the reaction N2H4* → 2 NH2* on Ir(211) precovered with 1.6 hfac per nm² (1.82 nm² cell, hfac: hexafluoroacetylacetonate) was studied in r²SCAN+rVV10//rev-vdW-DF2 (remark: not checked against measurements), where its reaction energy with each species adsorbed separately equals -1.98 eV.